Calculated properties

WS2 (tungsten sulfide), struck W lattice atom, 2H polytype, bonded to 6 S, 150-atom cell at 0 K, at r2SCAN+rVV10's lattice, kicked about 3° off [10-10], 65° from pointing at a bonded neighbour, on a line that passes 1.4 Å from the W atom 2.8 Å ahead, one trajectory after a recoil of 35.7 eV; RPBE on r2SCAN geometries (remark: not checked against measurements); potential energy over the perfect crystal's (at the trajectory's highest frame): 27.23 eV
amorphous SiO2 surface with a coverage of 4.1 OH/nm², etch step (*O)2SiF2 + HCl(g) + NH3(g) → (*O)SiClF2 + *OH + NH3(g) (HCl breaking the Si-O back bond, with NH3 as the proton's relay; once the site has reacted with 1 HF), at the Si that starts bonded to F at 1.57, F at 1.58, O at 1.60 and O at 1.61 Å, whose 1.61 Å bond breaks, 1.45 nm² cell; HSE06-D3(BJ)//r2SCAN+rVV10 with a ωB97M-V cluster correction (remark: not checked against measurements; one patch of a glass that a learned potential made; one site of one small amorphous model; the surface is metastable, as it has a lower form); reaction energy (from the separated reactants to the separated products): -0.05 eV
β-Si3N4, nearest-neighbor Si_{N}–Al_{Si} pair, in its lowest form at each charge; HSE (remark: not checked against measurements); lowest principal value of the elastic dipole (positive if it expands the crystal) (charge +2, Fermi level at the valence band top): 1.6 eV; middle principal value of the elastic dipole (positive if it expands the crystal) (charge +2, Fermi level at the valence band top): 9.0 eV; highest principal value of the elastic dipole (positive if it expands the crystal) (charge +2, Fermi level at the valence band top): 33.9 eV
CoCp(CO)2 adsorbed on W(110), with half a layer of O in threefold hollows (2×1), coverage 0.88 per nm², intact; r2SCAN+rVV10 (remark: not checked against measurements; at best metastable, as a reacted form is lower in r2SCAN+rVV10); adsorption energy (negative if bound): -2.05 eV